DFT results

DFT-r2SCAN gives EuMgPb (No. 62) a shear modulus of elasticity of 27 GPa and a Young's modulus E of 66 GPa.
DFT-r2SCAN gives Rb2K4S3 (Ama2) a net magnetic moment μ of 0.00 μB per atom.
r2SCAN+U, with Eu²⁺ and U = 5 eV gives La2EuO2F4 (P-3m1) a r2SCAN+U bandgap with 4f electrons treated as valence of 2.66 eV.
r2SCAN+U+rVV10 predicts that potassium nickel trichloride (No. 194) has a mass per unit volume of 2.92 g/cc and a signed distance to the hull of all other phases (positive above) of -12 meV/atom.
DFT-r2SCAN predicts that BCTa2W (No. 63) has a mass per unit volume of 15.24 g/cc, a signed distance to the hull of all other phases (positive above) of 85 meV/atom, an E_coh of 8.09 eV per atom and a N(EF) of 0.34 per eV per atom.
Slack's formula on r2SCAN+U's elastic constants predicts that Ca2MnO3 (C2/m) has a phonon thermal conductivity at T = 300 K (Slack model) of 13.0 W/m-K.
DFT-r2SCAN gives Cd3Na8S7 (No. 146) a mass per unit volume of 2.83 g/cc, a signed distance to the hull of all other phases (positive above) of 58 meV/atom and an E_coh of 2.89 eV per atom.
DFT-HSE06 gives Br6IOV (No. 2) a computed bandgap of 2.08 eV.